First-principles data

tetragonal C$_{16}$H$_{8}$In$_{2}$O$_{10}$ (I4$_{1}$22) | r²SCAN+rVV10 | electron density-of-states effective mass: 10 mₑ | CB effective density of states at room temperature: 8.4e+20 per cm³ | ΔE to next CB: 0.00 eV | valence-band density-of-states effective mass: 16 mₑ | effective DOS N$_{v}$ (T = 300 K): 1.7e+21 per cm³ | splitting of the top two valence bands: 0.00 eV
monoclinic ULi$_{5}$O$_{6}$ (C2/m) | r2SCAN | volume per atom: 9.6 Å³ per atom
Y13Mg2 (P-1) | r2SCAN | elastic stiffness C24: 5.3 GPa | elastic stiffness C25: 5.0 GPa | elastic stiffness C26: -2.9 GPa | elastic stiffness C34: -7.0 GPa | elastic stiffness C35: 6.7 GPa | elastic stiffness C36: 4.1 GPa
monoclinic Ta$_{3}$O$_{6}$N (Cm) | r2SCAN | modulus of elasticity in shear: 82.9 GPa | Young's modulus: 220 GPa | negative ratio of transverse to axial strain: 0.33 | calculated density: 7.89 g/cm³ | bulk modulus of elasticity: 214 GPa | universal anisotropy: 1.2
AlPSe3 (C2/m) | r²SCAN+rVV10 | ΔH$_{f}$: -0.43 eV per atom
tetragonal Rh$_{4}$SrSi$_{4}$ (P4$_{2}$/nmc) | r2SCAN | mean atoms-in-molecules (AIM) charge on Sr: 1.41 e | mean atoms-in-molecules (AIM) charge on Rh: -0.89 e | mean atoms-in-molecules (AIM) charge on Si: 0.54 e
tetragonal Al$_{2}$Ir$_{3}$Fe (P4/mmm) | r2SCAN | absolute value of the spin moment μ$_{S}$ at the Fe site (SOC included): 3.40 μ_B | net spin magnetisation including spin-orbit coupling: 4.37 μB per formula unit
hexagonal SnCo$_{3}$Sc$_{2}$ (P6$_{3}$/mmc) | r2SCAN | modulus of elasticity in shear: 52.6 GPa | Young's modulus: 137 GPa | negative ratio of transverse to axial strain: 0.31 | calculated density: 6.72 g/cm³ | bulk modulus of elasticity: 118 GPa | universal anisotropy: 0.56